Calculated properties

With LDA, we obtain for tetragonal Rb2PdHgI6 (space group I4/mmm) a calculated E_gap of 0.77 eV.
With PET-OMAD-S (machine-learned potential), we obtain for tetragonal ordered Sn0.25Ge0.75 (space group P-4m2) a cell volume per atom of 25.6 Å3/atom.
With PBE+D3(BJ), we obtain for trigonal In4TeSe2S (space group P3m1) an a-axis lattice constant of 4.072 Å and a unit-cell edge length c of 16.64 Å.
Calculations on monoclinic In2SiGeO7 (space group Cm) with GGA-PBE yield a density ρ of 5.168 g/cc, a mean distance to the closest neighbouring atom of 1.775 Å, an a-axis lattice constant of 6.721 Å, a cell length b of 8.863 Å, a unit-cell edge length c of 4.889 Å and an interaxial angle β in the conventional cell of 102.5 deg.
Calculations on the neutral platinum self-interstitial in moncheite (PtTe2) (27-atom cell, Te-rich) with optB88-vdW (remark: doubtful: it includes the strain energy of another functional's geometry) yield an E_f of 3.11 eV.
Calculations on an arsenic substitutional on carbon (site 5 of 5) in trigonal C5Si (space group P3m1) (under +0.75% of biaxial strain in the (0001) plane ({111} on the underlying cubic axes), 1 in 45) with r²SCAN yield a calculated widest band gap in the vicinity of the Fermi level of 1.125 eV and a calculated HOMO-LUMO energy gap ΔE_HL of 0.000 eV.
Calculations on rutile MgF2 (space group P42/mnm) (under +1.5% of biaxial strain in the (001) plane) with GGA-PBE yield an a-axis lattice constant of 4.754 Å and a unit-cell edge length c of 3.058 Å. In the lab, unstrained MgF2 (rutile, P42/mnm) shows a = 4.64, c = 3.06 Å.
Calculations on monoclinic As4S2Se2Br3Cl (space group Pm) with PBE+D3(BJ) yield a formation energy from the elements of -0.42 eV per atom.